## wurtzite zinc oxide, pair made of a silver substitutional on zinc and a missing zinc atom, μ_tot(q = -2) = 1 μB, μ_tot(q = -3) = 0 μB
DD-r2SCAN results
remark: the pair isn't bound at some charges
mass-weighted displacement ΔQ between the charge states (-2/-3): 5.35 amu^½ Å
largest displacement of an atom between the charge states (-2/-3): 0.55 Å

## N replacing O near the interface of an amorphous Al2O3 layer on amorphous InGaZn4O7, layer: amorphous InGaZn4O7, distance from interface 1: 1.0 Å, bonded atoms: 1 Al + 2 Ga + 1 Zn
HSE06 results
remark: one site in one model; a metastable level; includes a wider rearrangement of the stack; this method missed its lab check; includes rebonding
mass-weighted displacement ΔQ between the charge states (+1/0): 17.8 amu^½ Å

## zinc blende ZnSe [#216], gold substitutional on zinc, μ_tot(q = +1) = 2 μB, μ_tot(q = 0) = 1 μB
DD-r2SCAN results
mass-weighted displacement ΔQ between the charge states (+1/0): 5.89 amu^½ Å
largest displacement of an atom between the charge states (+1/0): 0.34 Å

## c-boron nitride, manganese substitutional on boron, μ_tot(q = +2) = 2 μB, μ_tot(q = +1) = 1 μB
DD-r2SCAN results
mass-weighted displacement ΔQ between the charge states (+2/+1): 0.39 amu^½ Å
largest displacement of an atom between the charge states (+2/+1): 0.03 Å

## 4H-SiC [P63mc], interstitial C next to interstitial O, net spin 0 μB at charge 0 and 1 μB at charge -1, in a metastable form at charge 0
r2SCAN results
mass-weighted displacement ΔQ between the charge states (0/-1): 0.72 amu^½ Å
largest displacement of an atom between the charge states (0/-1): 0.06 Å

## Zn replacing Hf near the interface of an amorphous HfO2 layer on amorphous In3GaZn2O8, 0.9 Å from interface 2 in a-HfO2, coordinated by 8 O
HSE06 results
remark: one site in one model; the glass itself may hold the carrier; includes a wider rearrangement of the stack; involves a charge at which the stack's own anions bond to each other; not converged with the cell's size; this method missed its lab check; includes rebonding
mass-weighted displacement ΔQ between the charge states (+2/0): 18.1 amu^½ Å

## Al replacing Ga near the interface of an amorphous Al2O3 layer on amorphous InGaZnO4, 0.3 Å from interface 2 in a-InGaZnO4, coordinated by 5 O
HSE06 results
remark: one site in one model; a metastable level; the glass itself may hold the carrier; involves a charge at which the stack's own anions bond to each other; not converged with the cell's size; this method missed its lab check; includes rebonding
mass-weighted displacement ΔQ between the charge states (+2/+1): 20.2 amu^½ Å

## sinoite (disilicon dinitride oxide), copper substitutional on silicon, μ_tot(q = -1) = 2 μB, μ_tot(q = -2) = 1 μB
HSE06 results
mass-weighted displacement ΔQ between the charge states (-1/-2): 1.19 amu^½ Å
largest displacement of an atom between the charge states (-1/-2): 0.10 Å

## α-Al2O3 [R-3c], interstitial Ag, net spin 2 μB at charge +3 and 1 μB at charge +2
HSE06 results
remark: the same atoms are lower as another defect
mass-weighted displacement ΔQ between the charge states (+3/+2): 1.33 amu^½ Å
largest displacement of an atom between the charge states (+3/+2): 0.14 Å

## diamond cubic silicon, pair made of tin on a lattice site and zinc on a lattice site, μ_tot(q = 0) = 0 μB, μ_tot(q = -1) = 1 μB
r2SCAN results
mass-weighted displacement ΔQ between the charge states (0/-1): 1.03 amu^½ Å
largest displacement of an atom between the charge states (0/-1): 0.05 Å

## α-quartz silica [#154], pair made of a carbon substitutional on silicon and a germanium substitutional on silicon, μ_tot(q = 0) = 0 μB, μ_tot(q = -1) = 1 μB
r2SCAN results
remark: one charge is never the lowest (negative U)
mass-weighted displacement ΔQ between the charge states (0/-1): 5.53 amu^½ Å
largest displacement of an atom between the charge states (0/-1): 0.68 Å

## V_Ga near the HfO2/GaAs(110) interface, 5.0 Å into GaAs from interface 2, lower (110) face of GaAs against HfO2, site bonded to 4 As
HSE06 results
remark: one site in one model; one charge is only metastable; the defect moves or rebonds away from this site; this method missed its lab check; includes rebonding
mass-weighted displacement ΔQ between the charge states (+3/+1): 30.1 amu^½ Å

## β-gallium oxide, pair made of a calcium substitutional on gallium and a missing gallium atom, on Ga bonded to 4 O at 1.84 Å on average and Ga bonded to 6 O at 2.00 Å on average, magnetization 1 μB per cell at charge -1 and 0 μB per cell at charge -2
DD-r2SCAN results
remark: one charge is never the lowest (negative U)
mass-weighted displacement ΔQ between the charge states (-1/-2): 3.73 amu^½ Å
largest displacement of an atom between the charge states (-1/-2): 0.42 Å

## zinc blende SiGe, pair made of a missing germanium atom and an oxygen interstitial, atomically ordered alloy, net magnetization 1 μB/cell (q = -1), 0 μB/cell (q = -2)
HISS results
remark: the same atoms are lower as another defect
mass-weighted displacement ΔQ between the charge states (-1/-2): 2.41 amu^½ Å
largest displacement of an atom between the charge states (-1/-2): 0.14 Å

## rutile tin dioxide [#136], sulfur substitutional on oxygen, μ_tot(q = +5) = 1 μB, μ_tot(q = +4) = 0 μB
HISS results
remark: one charge is never the lowest (negative U); the same atoms are lower as another defect; it has rearranged away from the named sites; an unsure charge correction
mass-weighted displacement ΔQ between the charge states (+5/+4): 7.54 amu^½ Å
largest displacement of an atom between the charge states (+5/+4): 0.58 Å

## wurtzite aluminum nitride [#186], pair made of a silicon substitutional on aluminum and a missing nitrogen atom, total magnetic moment 1 μB for q = -1 and 0 μB for q = -2, metastable configuration at q = -2
DD-r2SCAN results
remark: one charge is never the lowest (negative U)
mass-weighted displacement ΔQ between the charge states (-1/-2): 1.30 amu^½ Å
largest displacement of an atom between the charge states (-1/-2): 0.13 Å

## cubic gallium arsenide, pair made of a carbon substitutional on arsenic and a missing gallium atom, μ_tot(q = -2) = 2 μB, μ_tot(q = -3) = 1 μB
DD-r2SCAN results
remark: the pair isn't bound at some charges
mass-weighted displacement ΔQ between the charge states (-2/-3): 2.95 amu^½ Å
largest displacement of an atom between the charge states (-2/-3): 0.19 Å

## β-silicon nitride, pair made of a phosphorus substitutional on silicon and a missing nitrogen atom, at the N site with 3 Si neighbors (average distance 1.74 Å), spin moment 0 μB in the +2 charge state and 1 μB in the +1 charge state
HISS results
remark: one charge is never the lowest (negative U)
mass-weighted displacement ΔQ between the charge states (+2/+1): 5.76 amu^½ Å
largest displacement of an atom between the charge states (+2/+1): 0.93 Å

## O vacancy in the near-interface region of amorphous SiO2 on a single MoS2 layer, 3.2 Å from interface 2 in a-SiO2, coordinated by 2 Si
HSE06+D3(BJ) results
remark: one site in one model; one charge is only metastable; not converged with the cell's size; this method missed its lab check; includes rebonding
mass-weighted displacement ΔQ between the charge states (+2/+1): 16.4 amu^½ Å

## wurtzite GaN [P63mc], Ge on Ga's site next to Li on Ga's site, net spin 1 μB at charge 0 and 0 μB at charge -1
r2SCAN results
mass-weighted displacement ΔQ between the charge states (0/-1): 1.47 amu^½ Å
largest displacement of an atom between the charge states (0/-1): 0.17 Å

## α-quartz germanium dioxide, aluminum substitutional on germanium, total magnetic moment 2 μB for q = +1 and 1 μB for q = 0, metastable configuration at q = +1
DD-r2SCAN results
mass-weighted displacement ΔQ between the charge states (+1/0): 4.23 amu^½ Å
largest displacement of an atom between the charge states (+1/0): 0.33 Å

## bixbyite yttrium oxide, bismuth substitutional on yttrium, at the Y site with 6 O neighbors (average distance 2.28 Å), spin moment 0 μB in the 0 charge state and 1 μB in the -1 charge state
r2SCAN results
remark: one charge is never the lowest (negative U)
mass-weighted displacement ΔQ between the charge states (0/-1): 4.68 amu^½ Å
largest displacement of an atom between the charge states (0/-1): 0.29 Å

## cubic diamond (carbon), pair made of magnesium on a lattice site and a monovacancy, μ_tot(q = -1) = 3 μB, μ_tot(q = -2) = 2 μB
r2SCAN results
remark: the spin is unsure
mass-weighted displacement ΔQ between the charge states (-1/-2): 0.39 amu^½ Å
largest displacement of an atom between the charge states (-1/-2): 0.04 Å

## diamond-cubic germanium [#227], pair made of aluminum on a lattice site and sulfur on a lattice site, μ_tot(q = 0) = 1 μB, μ_tot(q = -1) = 0 μB
r2SCAN results
remark: it has rearranged away from the named sites; one charge would lose its carrier to a band; depends on the cell's size
mass-weighted displacement ΔQ between the charge states (0/-1): 7.84 amu^½ Å
largest displacement of an atom between the charge states (0/-1): 1.05 Å